Computed values

compound, system, method, remark, initial-state O 1s binding energy relative to the average for oxygen in the defect-free film [eV], initial-state O 1s core-level binding energy shift relative to the same atom in the defect-free structure [eV]
"InGaZnO₄ (amorphous, low density, 4.75 g/cm³)", "O atom (bonded to 2 In and 1 Ga; 2.72 Å from the defect) at an O vacancy holding one H (charge +1; as H on metal; the missing O was bonded to 1 In, 1 Ga and 1 Zn; nearest metals Zn at 1.8 Å, Ga at 2.2 Å, In at 2.2 Å, Ga at 3.2 Å and Zn at 3.7 Å)", r2SCAN, "not checked against measurements; a learned potential made the glass; without the cell's charged background, about 0.2 eV higher per unit of positive charge; with the core hole its sign may differ", -0.04, -0.13